Task: estimate the r2SCAN+rVV10 with HSE06 band edges result for Pnma Ni2Si(101) on P21/c As2S3(010) (remark: this method failed a lab check: a barrier's change between two metals on one substrate).
Answer: Ec − EF at the interface 1.51 eV and EF − Ev at the interface 1.20 eV

Task: estimate the r2SCAN+rVV10 with HSE06 band edges result for Zr(0001) deposited on ScN(001) (rock salt type).
Answer: Ec − EF at the interface -0.42 eV

Task: estimate the r2SCAN+rVV10 with HSE06 band edges result for NaCl-type ThSe(100)/tetragonal ThOTe(001) (remark: this method failed a lab check: a barrier's change between two metals on one substrate).
Answer: Ec − EF at the interface -0.42 eV and EF − Ev at the interface 0.96 eV

Task: estimate the r2SCAN with HSE06 band edges result for a WSi2/Si(111) Schottky junction, with Se segregated at the interface (remark: this method failed its lab check).
Answer: Ec − EF at the interface 0.34 eV and EF − Ev at the interface 0.78 eV

Task: estimate the r2SCAN+rVV10 with HSE06 band edges result for orthorhombic BiTi8O7(010)/rocksaline MgMoN2(0001) (remark: this method failed a lab check: a barrier's change between two metals on one substrate).
Answer: Ec − EF at the interface 1.48 eV and EF − Ev at the interface -0.20 eV

Task: estimate the r2SCAN+rVV10 with HSE06 band edges result for Co(0001) deposited on LaOCl(001) (matlockite type).
Answer: Ec − EF at the interface 1.68 eV

Task: estimate the r2SCAN+rVV10 with HSE06 band edges result for tetragonal CuAl2(110)/monoclinic As2Se3(010) (remark: this method failed a lab check: a barrier's change between two metals on one substrate).
Answer: Ec − EF at the interface 1.09 eV and EF − Ev at the interface 0.87 eV

Q: What does r2SCAN+rVV10 with HSE06 band edges give for fcc Au(110)/tetragonal CdAs2(110) (remark: this method failed a lab check: a barrier's change between two metals on one substrate)?
A: The Ec − EF at the interface is 0.29 eV and the EF − Ev at the interface is 0.62 eV.

Task: estimate the r2SCAN with HSE06 band edges result for a Pd2As/SiGe(110) Schottky junction (remark: this method failed its lab check).
Answer: Ec − EF at the interface 0.81 eV and EF − Ev at the interface 0.23 eV

Q: What does r2SCAN with HSE06 band edges give for a Mo3Ge/diamond(001) Schottky junction (remark: this method failed its lab check)?
A: The Ec − EF at the interface is 4.18 eV and the EF − Ev at the interface is 1.12 eV.

Task: estimate the r2SCAN with HSE06 band edges result for a TiNi3/InAs(001) Schottky junction (remark: this method failed its lab check).
Answer: Ec − EF at the interface -0.33 eV and EF − Ev at the interface 0.58 eV

Q: What does r2SCAN with HSE06 band edges give for Re2P on AlGaN2(000-1) (remark: this method failed its lab check)?
A: The Ec − EF at the interface is 1.49 eV and the EF − Ev at the interface is 2.69 eV.

Q: What does r2SCAN+rVV10 with HSE06 band edges give for monolayer ZrSe3 on Co(0001) (remark: the sheet didn't stay whole; this method failed a lab check: a barrier's change between two contacts, against spectra)?
A: The Ec − EF at the interface is 0.253 eV and the EF − Ev at the interface is 0.971 eV.

Q: What does r2SCAN with HSE06 band edges give for a TiAl2/AlP(110) Schottky junction (remark: this method failed its lab check)?
A: The Ec − EF at the interface is 0.53 eV and the EF − Ev at the interface is 1.72 eV.

Q: What does r2SCAN with HSE06 band edges give for a Zr3Cu4Si2/Si(001) Schottky junction (remark: this method failed its lab check)?
A: The Ec − EF at the interface is 0.08 eV and the EF − Ev at the interface is 1.03 eV.

Q: What does r2SCAN+rVV10 with HSE06 band edges give for Ir(111) deposited on Li3PO4(110) (lithiophosphate type)?
A: The Ec − EF at the interface is 4.99 eV.

Q: What does r2SCAN+rVV10 with HSE06 band edges give for cubic SrTl(110)/orthorhombic CaSc2O4(001) (remark: this method failed a lab check: a barrier's change between two metals on one substrate)?
A: The Ec − EF at the interface is 1.11 eV and the EF − Ev at the interface is 4.08 eV.

Q: What does r2SCAN with hybrid band edges give for a-Si0.7Y0.3O1.85 on top of GaN (remark: a learned potential made the glass; this method failed a lab check: barrier for electrons)?
A: The Ec(insulator) - Ec(semiconductor) is 3.252 eV.

Q: What does r2SCAN+rVV10 with HSE06 band edges give for fcc Rh(100)/tetragonal BaSrTi2O6(110) [perovskite (100)] (remark: this method failed a lab check: a barrier's change between two metals on one substrate)?
A: The Ec − EF at the interface is 0.54 eV and the EF − Ev at the interface is 2.76 eV.

Q: What does r2SCAN with hybrid band edges give for a-Y2O3 on top of InAs (remark: a learned potential made the glass; this method failed its lab check)?
A: The Ec(insulator) - Ec(semiconductor) is 2.838 eV and the Ev(semiconductor) - Ev(insulator) is 2.389 eV.

Task: estimate the r2SCAN with HSE06 band edges result for a RuGa/ZnSe(110) Schottky junction (remark: this method failed its lab check).
Answer: Ec − EF at the interface 1.04 eV and EF − Ev at the interface 1.25 eV

Q: What does r2SCAN+rVV10 with HSE06 band edges give for cubic YIr2(100)/cubic Si(100) (remark: this method failed a lab check: a barrier's change between two metals on one substrate)?
A: The Ec − EF at the interface is 0.70 eV and the EF − Ev at the interface is 0.41 eV.

Q: What does r2SCAN+rVV10 with HSE06 band edges give for Pt3Sn(111) deposited on SrO(110) (rock salt type)?
A: The Ec − EF at the interface is 2.06 eV.

Q: What does r2SCAN+rVV10 with HSE06 band edges give for B2 ErMg(100)/tetragonal BaSrTi2O6(110) [perovskite (100)] (remark: this method failed a lab check: a barrier's change between two metals on one substrate; 4f levels left out)?
A: The Ec − EF at the interface is 0.01 eV and the EF − Ev at the interface is 3.29 eV.

Q: What does r2SCAN+rVV10 with HSE06 band edges give for hexagonal WC(10-10)/tetragonal InGaSb2(001) [zincblende (100)] (remark: this method failed a lab check: a barrier's change between two metals on one substrate)?
A: The Ec − EF at the interface is 0.20 eV and the EF − Ev at the interface is -0.09 eV.

Q: What does r2SCAN+rVV10 with HSE06 band edges give for single-layer PtSe2 contacted by Bi(01-12) (remark: this method failed a lab check: a barrier's change between two contacts, against spectra)?
A: The Ec − EF at the interface is 0.633 eV and the EF − Ev at the interface is 1.109 eV.

Task: estimate the r2SCAN with HSE06 band edges result for a TaN/AlGaSb2(110) Schottky junction (remark: this method failed a lab check: a barrier's change between two contacts on one III–V crystal; this method failed a lab check: a barrier's change between two nitrides or other such compounds on Si or Ge).
Answer: Ec − EF at the interface 0.37 eV and EF − Ev at the interface 0.48 eV

Task: estimate the r2SCAN+rVV10 with HSE06 band edges result for P-6m2 WC(11-20) on Cmc21 K2Se3(110) (remark: this method failed a lab check: a barrier's change between two metals on one substrate).
Answer: Ec − EF at the interface 1.07 eV and EF − Ev at the interface 0.42 eV

Task: estimate the r2SCAN with HSE06 band edges result for a HfSi/Si(111) Schottky junction, with Se segregated at the interface (remark: this method failed its lab check).
Answer: Ec − EF at the interface 0.33 eV and EF − Ev at the interface 0.79 eV

Q: What does r2SCAN with HSE06 band edges give for VNi3 on InAlP2(001) (remark: this method failed its lab check)?
A: The Ec − EF at the interface is 1.09 eV and the EF − Ev at the interface is 1.14 eV.

Q: What does r2SCAN+rVV10 with HSE06 band edges give for B2 HoMg(110)/ferroelectric orthorhombic ZrO2(210) (remark: this method failed a lab check: a barrier's change between two metals on one substrate; 4f levels left out)?
A: The Ec − EF at the interface is 0.86 eV and the EF − Ev at the interface is 4.64 eV.

Task: estimate the r2SCAN with HSE06 band edges result for Nb3Au on AlN(000-1) (remark: this method failed its lab check).
Answer: Ec − EF at the interface 2.03 eV and EF − Ev at the interface 3.58 eV